{"compound": "a free-standing (112) film of 8 cation layers cut from tetragonal (P42/nmc) HfO2", "system": "indexed on a 3.6 × 3.6 × 5.2 Å cell, 1×2 cell, bare", "method": "r2SCAN+rVV10", "remark": "not checked against measurements; it may have no barrier to the lower form; only metastable", "vertical distance from cation layer 1 to cation layer 2, counted from the surface and averaged over the upper and lower faces [angstrom]": 1.574, "vertical distance from cation layer 2 to cation layer 3, counted from the surface and averaged over the upper and lower faces [angstrom]": 1.916, "vertical distance from cation layer 3 to cation layer 4, counted from the surface and averaged over the upper and lower faces [angstrom]": 1.739, "vertical distance from cation layer 4 to cation layer 5, counted from the surface and averaged over the upper and lower faces [angstrom]": 1.889}
{"compound": "Pca2_1 Hf0.5Zr0.5O2 (010) slab in vacuum (5 cation layers)", "system": "polar axis c, Hf and Zr in alternate planes, bare", "method": "r2SCAN+rVV10", "remark": "not checked against measurements", "interlayer spacing between cation layers 1 and 2 (numbered from the surface with the higher vacuum level) [angstrom]": 2.686, "interlayer spacing between cation layers 2 and 3 (numbered from the surface with the higher vacuum level) [angstrom]": 2.305, "interlayer spacing between cation layers 3 and 4 (numbered from the surface with the higher vacuum level) [angstrom]": 2.707, "interlayer spacing between cation layers 4 and 5 (numbered from the surface with the higher vacuum level) [angstrom]": 2.262}
{"compound": "unsupported (110) nanosheet comprising 6 cationic layers of t-ZrO2 (P42/nmc)", "system": "indexed on a 3.6 × 3.6 × 5.2 Å cell, at -3% biaxial strain, bare", "method": "r2SCAN+rVV10", "remark": "not checked against measurements; it may have no barrier to the lower form; only metastable", "vertical distance from cation layer 1 to cation layer 2, counted from the surface and averaged over the upper and lower faces [angstrom]": 2.649, "vertical distance from cation layer 2 to cation layer 3, counted from the surface and averaged over the upper and lower faces [angstrom]": 2.601, "vertical distance from cation layer 3 to cation layer 4, counted from the surface and averaged over the upper and lower faces [angstrom]": 2.588}